Computed values

At the DFT-PBEsol level, WC-type niobium nitride (+3% shear strain between [11-20] and [1-100]) (remark: without LO-TO splitting) shows an ω$_{max}$(Γ) of 546 cm^-1.
At the PET-OMat-S (machine-learned potential) level, Hf3Al2B4 (R32) shows a Voigt–Reuss–Hill shear modulus of 125.7 GPa, an E$_{Hill}$ of 303.7 GPa, a highest phonon frequency at q = 0 for the cell used in the calculation of 742.3 cm^-1, a Poisson's ratio from the Hill-averaged bulk and shear moduli of 0.208, a longitudinal acoustic velocity (polycrystalline average) of 6.051 km s⁻¹ and a polycrystalline transverse sound velocity of 3.672 km s⁻¹.